DFT results

We ran r²SCAN-D4//PBE0-D3(BJ) on gaseous ReF (remark: a ground state's spin is unsure) and found that its energy of the septet relative to the quintet is -8 kJ/mol.